wurtzite cadmium(II) oxide / DFT (LDA) (remark: doubtful) / elastic stiffness constant C44: 16.51 GPa / Poisson's ratio from the Hill-averaged bulk and shear moduli: 0.436 / longitudinal sound velocity vl (polycrystalline): 4.387 km/s / polycrystalline transverse sound velocity: 1.476 km/s / θD from the mean sound velocity: 199.1 K; vs experiment: CdO (NaCl type, Fm-3m): Debye temperature = 255 K (298 K, diffraction, X-ray Debye-Waller factors)